Simulation summary

Within HSE06, an added F atom (bonded to 2 Hf at 2.14 to 2.16 Å with an angle of 100°; 0.5 Å into the amorphous HfO2 from the interface) at an O vacancy with added 2 F (charge 0; 0.2 Å into the amorphous HfO2 from the interface) in a stack of amorphous HfO2 on amorphous InGa3Zn2O8 (remark: one small model of the interface; includes a wider rearrangement of the stack; a lower structure may be missing) is found to have an intrinsic-atomic-orbital (IAO) charge of F (ground state) of -0.48 e.